Within r²SCAN, the (113) surface of Sc2CoGa8 (P4/mmm) (no spin) is found to have an E_vac − EF of 4.4 eV.
Within r²SCAN, Y2Se(130) surface (Cmcm) is found to have an E_vac − EF of 3.1 eV.
Within r²SCAN, BaMgZn2(100) surface (Pnma) is found to have an E_vac − EF of 3.2 eV.
Within r2SCAN+rVV10, Th3In(221) surface (Pm-3m) is found to have an E_vac − EF of 3.5 eV.
Within r²SCAN, Pd4Cu3Al2(118) surface (I4/mmm) is found to have an E_vac − EF of 4.5 eV.
Within r²SCAN, Pr3Rh7Pd2(10-14) surface (R-3m) is found to have an E_vac − EF of 3.3 eV.
Within r²SCAN, the (0001) surface of corundum-type Ti2O3 (R-3c) is found to have an E_vac − EF of 3.4 eV. Measurements on Ti2O3 (R-3c) find a work function of 3.9 eV (single crystal, (10-12) face, UHV cleaved).
Within r²SCAN, the (0001) surface of ErFe2Al (P63/mmc) is found to have an E_vac − EF of 3.2 eV.
Within r²SCAN, the (010) surface of Mg2Co5B4 (Fmmm) is found to have an E_vac − EF of 3.8 eV.
CaF2-type nickel disilicide(110) surface (NM calculation) was studied in GGA-PBEsol, where its E_vac − EF equals 4.7 eV. Experimentally, NiSi2 (Fm-3m) has a work function of 5.03 eV.
Within r²SCAN, Hf3P(110) surface (P42/n) is found to have an E_vac − EF of 3.2 eV.
Within r²SCAN, Hf4CN3(01-18) surface (R-3m) is found to have an E_vac − EF of 2.3 eV.
Within r²SCAN, NiIr3(111) surface (I4/mmm) is found to have an E_vac − EF of 5.0 eV.
Within r²SCAN, Li2In5(100) surface (C2/m) is found to have an E_vac − EF of 3.7 eV.
Within r²SCAN, the (20-1) surface of Y2Hf2N3 (C2/m) is found to have an E_vac − EF of 3.0 eV.
Heusler Co2ZnGe(331) surface was studied in r²SCAN, where its E_vac − EF equals 4.5 eV.